| Compound | Space group | System | Theory | Remark | Result |
|---|---|---|---|---|---|
| amorphous indium zinc oxide with an atomic In:Zn ratio of 1:3 | - | O atom (bonded to 1 In and 2 Zn; to 1 In and 3 Zn without the defect; 2.95 Å from the defect) at an O vacancy with one H 3.5 Å away (charge -1; as H on metal; the missing O was bonded to 1 In and 3 Zn; the metals nearest to the vacant site are Zn at 1.5 Å, Zn at 2.0 Å, Zn at 2.1 Å, In at 2.1 Å and In at 3.5 Å) | r2SCAN | such values missed their lab check; a learned potential made the glass; it may ionize in a larger cell; metals trap two of the electrons, and in HSE06 such forms are almost never as stable as charge +1 | ¹⁷O quadrupolar coupling constant C_Q -2.97 MHz; quadrupolar asymmetry parameter ηQ 0.82 |
| niobium disilicide | No. 180 | substrate-free layer, 1.62 nm thick, parallel to the (10-10) plane, [1-210] transport at 300 K, 23-atomic-layer slab with two Si-terminated surfaces, each cleaved 0.66 Å above the underlying Si layer | r2SCAN | not checked against measurements | ballistic conductance per width G/W at -0.2 eV relative to the Fermi level 5.13 G₀/nm; ballistic conductance per width G/W at -0.1 eV relative to the Fermi level 4.53 G₀/nm; ballistic conductance per width G/W at +0.1 eV relative to the Fermi level 3.83 G₀/nm; ballistic conductance per width G/W at +0.2 eV relative to the Fermi level 4.19 G₀/nm |
| dinickel silicide | No. 62 | Cl_i migration, Cl adjacent to 5 Ni and 2 Si at the highest saddle of the three-dimensional diffusion path, with host Ni shifted out of lattice positions | r2SCAN | - | Cl Bader charge -0.73 e; volume of the Cl atom's Bader basin 12.8 Å³ |
| magnesium monoxide | - | carbon substituting for oxygen (CO), net spin moment: 1 μB for charge +3, 2 μB for charge +2, metastable defect configuration for charge +3 | DD-r²SCAN | it has rearranged away from the named sites; one charge is never the lowest (negative U); one vibration describes it poorly; such barriers missed their lab check, and real ones can be far lower | Eb (Marcus), electron capture, q = +3 1.86 eV; classical hole capture barrier at charge +2 from the configuration coordinate diagram 0.01 eV; ΔEb for h⁺ capture (Marcus), initial charge state +2 0.00 eV |
| Ga monomer on the bare TiN(111) surface with Ti termination | - | - | rev-vdW-DF2 | the same calculation in r2SCAN+rVV10 missed its lab check on barriers; the program warned about an electronic state | adatom migration barrier for hopping in the most favorable direction 0.210 eV |
| elemental silicon | - | carbon–indium complex (CSi–InSi), charge 0, spin 1/2, about Cs symmetry, nucleus: Si with 4 Si at 2.36 Å, 3.78 Å from the atom with the most spin, mean of 2 alike, the lower in isotropic coupling's size of 2 such | r²SCAN on HSE06 geometries | the cell is far too small for this state; the isotropic part lacks core polarization | Fermi-contact hyperfine coupling a for silicon-29 -3.54 MHz; A_dip(²⁹Si) (A∥ = A_iso + 2A_dip) -1.99 MHz |
| aluminium nitride | No. 216 | C_Al at the (111) intrinsic stacking fault, q = +1 | PBEsol on rescaled r²SCAN geometries (VASP) | not checked against measurements; uncertain by about 0.02 eV from the potential step across the fault | dopant segregation energy at the site closest to the fault plane, taken from the side of the polar fault with the lower dopant energy, negative values meaning segregation is favored 0.153 eV; minimum segregation energy over sites near the planar fault, for the side of the polar fault on which the defect has the lower energy, negative if bound to the fault 0.015 eV |
| HfO2/SiO2 on strained Si0.75Ge0.25(001) lattice-matched in plane to Si | - | Si atom (bonded to 1 H at 1.49 Å, 2 O at 1.63 Å and 1 Ge at 2.46 Å; bonded to the added H; 0.5 Å into the amorphous SiO2 from the Si0.75Ge0.25/SiO2 interface at the channel's upper face) at interstitial H (charge 0; spin moment 1 μB; 1.4 Å into the amorphous SiO2 from the Si0.75Ge0.25/SiO2 interface at the channel's upper face) in a stack | r²SCAN ΔSCF on HSE06 geometries | atoms' shifts narrowly missed their lab check; one small model of the interface; the alloy is an ordered stand-in; the mean of any spin-split line; the frozen core made Si's shifts 12% too large in test molecules | defect-induced shift in the Si 2p binding energy of the same atom 0.15 eV |
| monoclinic gallia | - | calcium–hafnium complex (CaGa–HfGa), charge +1, spin 1/2, on the Ga site with 6 O at a mean 2.00 Å and the Ga site with 6 O at a mean 2.00 Å, about C1 symmetry, nucleus: Ga with 6 O at 1.94 to 2.08 Å, 4.35 Å from the atom with the most spin | HSE06 | the isotropic part lacks core polarization | ⁶⁹Ga principal hyperfine coupling constant (smallest in magnitude) -7.97 MHz; intermediate-magnitude principal value of the ⁶⁹Ga hyperfine tensor -10.2 MHz; largest-magnitude principal value of the ⁶⁹Ga hyperfine tensor -10.5 MHz |
| gas-phase ion-pair formation e⁻ + Pt(CO)2(NMe3) → Pt(CO)2⁻ + NMe3⁺ + e⁻ | - | - | B2GP-PLYP-D3(BJ)//ωB97X-D3(BJ) | not checked against measurements | thermodynamic energy threshold E_thr at 0 K 7.59 eV |
| hydroxylated α-Al2O3(0001) termination with 15.3 μ-OH/nm² | - | C atom (in C3H7AlO; bonded to H, O and 2 C) of the adsorbed product of the step O-H* + O-AlMe(OiPr)* → (O)2Al(OiPr)* + CH4 (earlier: AlMe2(OiPr) monomer binds at O-H and loses Me as CH4), at a coverage of 0.73/nm² | r²SCAN ΔSCF on r²SCAN+rVV10 geometries | not checked against measurements; the product may have lower forms | carbon 1s core-electron binding energy shift (ΔCEBE) relative to C bonded to H, O and 2 C in gaseous (CH3)2AlOCH(CH3)2 -1.67 eV; initial-state part of the C 1s shift (relative to C bonded to H, O and 2 C in gaseous AlMe2(OiPr)) -1.02 eV |
| amorphous oxide with a metal composition of In:Ga:Zn = 10:1:1 | - | O atom (bonded to 4 In at 2.12 to 2.24 Å) (the higher in coupling of 2 such), sample 5, generated by quenching, no defect introduced | r²SCAN with semicore states | such values missed their lab check; a learned potential made the glass | ¹⁷O quadrupolar coupling constant C_Q 1.73 MHz |
| beta-trisilicon tetranitride | - | iridium substituting for silicon (IrSi), charge -1, spin 1, about Cs symmetry, nucleus: N with 2 Si at 1.66 Å and 1 Ir at 2.03 Å, 2.03 Å from the atom with the most spin, mean of 2 alike | DD-PBE0 on HSE06 geometries | the ground state is unsure | ¹⁴N Fermi contact hyperfine constant 6.84 MHz; axial part b of the ¹⁴N hyperfine interaction (A∥ = a_iso + 2b) 2.15 MHz; ¹⁴N NQCC -1.88 MHz; spin density integrated over the atom's Voronoi cell 0.147 electrons |
| 2H-WSe2 | P63/mmc | N on Se's site next to Ta on W's site, 2H polytype, at the measured lattice, charge 0, Cs symmetry | HSE06 | - | average distance between the defect N atom and 2 neighboring W atoms 1.983 Å |
| bixbyite indium sesquioxide | - | tellurium substituting for oxygen (TeO), total magnetic moment 1 μB for q = +5 and 0 μB for q = +4 | r2SCAN | one charge is never the lowest (negative U); it has rearranged away from the named sites; an unsure charge correction; one charge would lose its carrier to a band | generalised configuration coordinate offset ΔQ between the +5 and +4 charge states 2.62 amu^½ Å; maximum atomic displacement between charge states +5 and +4 0.20 Å |
| amorphous Sc2O3 | - | one He atom, at one cell's bottleneck, in a ring of 4 Sc and 4 O atoms, centred 1.51 Å from the nearest atom of the undisturbed glass, closest contact He to Sc 2.15 Å, at the transition state | r²SCAN+rVV10 | a learned potential made the glass; bonds of the glass change; a lower path may be missing | rigid-host harmonic ω_max of the guest 600 cm⁻¹; 2nd highest harmonic vibrational wavenumber of the guest in the rigid glass 580 cm⁻¹ |
| rutile TiO2 with 2 Ti replaced by Y and 1 by Mo in a supercell of 16 formula units | - | energetically preferred among sampled configurations, mechanically free, P1 structure | r²SCAN+rVV10 | not checked against measurements; the rutile cell is partly reconstructed; the rutile cell can't hold a distortion that may lower it | largest O displacement magnitude u_max from ideal positions 0.41 Å |
| bare Rh(111) | - | Cl atom (bonded to 3 Rh of the surface) of the adsorbed product of the step WCl5 → WCl4* + Cl*, coverage 1.01 per nm² | PBEsol ΔSCF on r²SCAN+rVV10 geometries | its lab check passed, but had no case like this; the product may have lower forms | binding energy of the Cl 2p3/2 photoemission line (zero at the Fermi level, calibrated using one measured line) 198.68 eV |
| wurtzite beryllium monoxide | No. 186 | strontium substituting for beryllium (SrBe) | r²SCAN with HSE06 band edges + a polaron self-interaction correction | the carriers may be the host's own; such peaks were too low in GaN | vertical emission energy for radiative electron capture by the +1 state 6.88 eV |
| Si- and Ce-codoped o-ZrO2 (Pca2₁), Si at 3.12% and Ce at 3.12% of the cation sublattice | - | zero external stress, one Zr30SiCeO64 SQS supercell, one domain, index 1 for the long axis and 3 for the polar axis, pointing along P relative to fluorite | r2SCAN | not checked against measurements | piezoelectric stress coefficient e33 -1.74 C/m²; piezoelectric stress coefficient e31 -2.14 C/m²; piezoelectric stress coefficient e32 -2.02 C/m²; piezoelectric stress coefficient e15 -0.41 C/m²; piezoelectric stress coefficient e24 0.96 C/m² |
| interstitial H near the interface of pseudomorphic In0.5Ga0.5P on GaAs(001) | - | 5.3 Å into the In0.5Ga0.5P from interface 1, bonded to 1 P at charge +1, bonded to 1 Ga at charge -1 | TASK | one site in one model; its depth differs with its charge; the same calculation in HSE06 missed its lab check | U_eff = E(q+1) + E(q−1) − 2E(q) at q = 0 -0.91 eV |
| AbC AbC-stacked parallel bilayer of CdI2-structured ZnBr2 on HfSe2 | - | site letters run upward, cations lowercase and anions uppercase, layers constrained to equal in-plane lattice constants | HSE06 on r²SCAN+rVV10 geometries | not checked against measurements | calculated energy band gap 1.25 eV |
| the gas-phase oxidative addition RhCl3 + GeH4 → RhH(GeH3)Cl3 | - | - | ωB97X-D3(BJ) | a species has a lower, rearranged form | Ge–H distance in the product (broken bond) 2.13 Å; Ge-H Mayer BO (cleaved bond, product) 0.09; d(Rh–Ge) of the new bond in the product 2.52 Å; Rh–Ge Mayer bond order in the product (new bond) 0.54; d(Rh–H) of the new bond in the product 1.50 Å; Rh–H Mayer bond order in the product (new bond) 0.80 |
| amorphous gallium zinc oxide with an atomic Ga:Zn ratio of 2:1 | - | Ga atom (neighbours O at 1.83, 1.85, 1.88 and 1.91 Å; nearest metal Ga at 2.90 Å; 1.93 Å from the defect) at an O vacancy (charge +2; the missing O was bonded to 2 Ga and 1 Zn; nearest metals Zn at 1.9 Å, Ga at 1.9 Å, Ga at 3.0 Å, Zn at 3.3 Å and Ga at 3.5 Å) | HSE06 ΔSCF on r²SCAN geometries | not checked against measurements; a learned potential made the glass; without the cell's charged background, about 0.2 eV higher per unit of positive charge | Ga 2p core-level binding energy shift relative to the Ga average in the defect-free film 0.90 eV |
| gaseous LiI | - | name: lithium iodide | binary-encounter-Bethe (BEB) theory on G0W0 levels//ωB97X-D3(BJ) | not checked against measurements | total EI cross section (70 eV) 8.79 Å²; total EI cross section (100 eV) 7.75 Å²; total EI cross section (200 eV) 5.38 Å²; total EI cross section (500 eV) 2.87 Å²; total EI cross section (1000 eV) 1.67 Å² |
| low-density a-InGaZnO4 (ρ = 5.53 g/cm³) | - | O atom (neighbours Ga at 1.78 Å (which has 4 O), In at 1.98 Å (4 O); 3.89 Å from the defect) at an O vacancy (charge +2; the missing O was bonded to 3 In and 1 Zn; nearest metals In at 2.2 Å, In at 2.4 Å, In at 2.8 Å, In at 3.3 Å and Zn at 3.5 Å) | r²SCAN with a full core hole | such values missed their lab check; a learned potential made the glass; includes a lasting rearrangement of the glass | O K-edge absorption onset shift relative to the same atom without the defect -1.40 eV; defect-induced shift of the same atom's O K-edge absorption centroid 0.02 eV |
| gas-phase abstraction Ti(N(CH3)2)2Cl2 + SiCl3 → Ti(N(CH3)2)2Cl + SiCl4 | - | - | transition-state theory with Eckart tunneling on r²SCAN-D4//ωB97X-D3(BJ) | not checked against measurements; overstated, as the saddle lies below the reactants | log10 of the high-pressure-limit rate constant (cm³ molecule⁻¹ s⁻¹) at 100 °C -18.0; log10 of the high-pressure-limit rate constant (cm³ molecule⁻¹ s⁻¹) at 200 °C -17.7; log10 of the high-pressure-limit rate constant (cm³ molecule⁻¹ s⁻¹) at 300 °C -17.5; log10 of the high-pressure-limit rate constant (cm³ molecule⁻¹ s⁻¹) at 400 °C -17.3 |
| polar orthorhombic (Pca21) Hf0.5Zr0.5O2 with Li on 6.25% of the cation sites and compensating vacancies on 4.69% of the O sites | - | zero stress, one Hf15Zr15Li2O61 special quasirandom structure (SQS) | r²SCAN+rVV10 | not checked against measurements; the polar phase is strongly distorted | average high-frequency dielectric constant ε∞ 4.71 |
| subsurface N interstitial in Mo(111) | - | 9.7 N/nm² adlayer (5 per cell), weakest-bound atom placed in its most stable position at most 2.15 Å beneath the surface, all others adsorbed | rev-vdW-DF2 | the layer reconstructs the surface, and other reconstructions may be lower; metastable, as a structure with one of the layer's atoms under the surface lies lower | maximal host-lattice displacement u_max produced jointly by all N atoms in the cell 1.33 Å; N-induced host strain energy (supercell total for all N atoms) 5.34 eV |
| gaseous SiMe(OMe) | - | name: methoxo(methyl)silicon | binary-encounter-Bethe (BEB) theory on G0W0 levels//ωB97X-D3(BJ) | not checked against measurements | total EI cross section (10 eV) 0.351 Å²; total EI cross section (12 eV) 0.847 Å²; total EI cross section (15 eV) 2.04 Å²; total EI cross section (20 eV) 4.63 Å²; total EI cross section (30 eV) 8.26 Å²; total EI cross section (50 eV) 11.1 Å² |
| quartz (silicon(IV) oxide) | No. 154 | germanium–copper complex (Ge_Si–Cu_i), charge +2, spin 1/2, about C1 symmetry, nucleus: Si with 4 O at 1.57 to 1.69 Å, 2.75 Å from the atom with the most spin | r²SCAN on HSE06 geometries | the isotropic part lacks core polarization | Fermi-contact hyperfine coupling a for silicon-29 4.77 MHz; A_dip(²⁹Si) (A∥ = A_iso + 2A_dip) -0.46 MHz |
| Bi/Sc co-doped BaTiO3 perovskite (4 Bi replacing Ba and 4 Sc replacing Ti per 8 f.u.) | - | 1 SQS, stress = 0, SG Cc, pseudocubic a ≤ b ≤ c | r²SCAN+rVV10 | not checked against measurements | length of lattice vector a 4.003 Å; cell length b 4.003 Å; cell parameter along the c axis 4.199 Å; volume per f.u. 67.28 Å³; mean interoctahedral B–X–B bond angle 163.4 °; maximum deviation of the cell angles from 90° 0.5 ° |